Computed values

Hf$_{6}$C$_{5}$ in C2/m, #12, +2.4% equibiaxial strain in (001), other strain components zero by DFT-PBEsol → density of states N(E) averaged over approximately E$_{F}$ ± 0.4 eV 0.243 states/eV per atom, strain energy E$_{s}$ 22.73 meV atom⁻¹, average in-plane stress (tensile positive) 11.29 GPa
TiMoTe$_{4}$ in Pmn2$_{1}$, #31 by PBE+D3(BJ) → density of states N(E) averaged over approximately E$_{F}$ ± 0.4 eV 0.565 states/eV per atom
WMoO5 in C2/m, C2/m order with 86% unlike pairs by DFT-PBEsol → density of states N(E) averaged over approximately E$_{F}$ ± 0.4 eV 0.357 states/eV per atom, degree of spin polarisation around E$_{F}$ 6.97 %, largest local magnetic moment (spin contribution) 0.642 Bohr magnetons, total energy with respect to the Amm2-ordered phase 8.635 meV atom⁻¹
AuCuSn2 in P-3m1, +3% biaxial strain in the (0001) plane, other dimensions held by RPBE → density of states N(E) averaged over approximately E$_{F}$ ± 0.4 eV 0.387 states/eV per atom, strain energy E$_{s}$ 18.05 meV atom⁻¹, average in-plane stress (tensile positive) 3.835 GPa